DFT results

Tl$_2$HgCdInTa$_3$O$_{14}$ (No. 15) by r2SCAN+rVV10 => magnetic moment 0.00 μ_B/atom
LiNiCuZnSb$_2$ (No. 24) by r²SCAN => magnetic moment 0.00 μ_B/atom
CsAs$_2$Se$_3$ (No. 62) by r2SCAN+rVV10 => magnetic moment 0.00 μ_B/atom
BaLa$_3$GeN$_2$ (No. 63) by r²SCAN (remark: the magnetic order is undecided) => magnetic moment 0.15 μ_B/atom